## Zr4Cu2In5(510) slab [C2/m]
DFT-r2SCAN results
work function: 4.16 eV

## Tb5HgSe4(110) slab [I4/m]
r2SCAN+rVV10 results
work function: 2.79 eV

## Hf4Zn2O(31-1) slab [C2/m]
DFT-r2SCAN results
work function: 4.01 eV

## HfIr2(201) slab [Cmmm]
DFT-r2SCAN results
work function: 3.96 eV